Simulation summary

- TiAuGa in F4̄3m, #216: r2SCAN meta-GGA net magnetic moment μ 0.00 μB/atom
- Mo₃Bi₂ in I4/mmm, #139: r2SCAN meta-GGA net magnetic moment μ 0.00 μB/atom
- Sn₂SbS₂I₃ in Cmc2₁, #36: r2SCAN+rVV10 net magnetic moment μ 0.00 μB/atom
- WB in P6₃/mmc, #194: r2SCAN meta-GGA net magnetic moment μ 0.00 μB/atom